Simulation summary

formula; symmetry; case; functional; result
HfSnO4; Cmmm; at 6 GPa; r²SCAN; "minimum optical phonon frequency ω_min at the Γ point (imaginary modes negative) 103.8 cm^-1; mean κ_lat (T = 300 K) 36.76 W m⁻¹ K⁻¹; mean κ_lat of the monoisotopic crystal at T = 300 K 37.52 W m⁻¹ K⁻¹"
MgZrBi; P4/nmm, no. 129; -; PBEsol; atomic volume 23.9 A^3/atom